non-crystalline In-Zn oxide of metal composition In:Zn = 2:1, defect-free
functional: LAK ΔSCF on r2SCAN geometries
remark: such values missed their lab check; a learned potential made the glass
ΔΔE_B(O 1s − Zn 2p), atom-averaged, relative to crystalline ZnO, highest of 8 quenched samples: -0.40 eV
1σ dispersion over 8 quenched configurations of the change in the site-averaged BE difference, O 1s minus Zn 2p: 0.08 eV